Task: estimate the PET-MAD-S 1.6 (machine-learned potential) result for the (10-11) trigonal As2Ca2Ra surface [P-3m1] (t_film = 11.2 Å).
Answer: surface energy per unit area 0.50 J/m²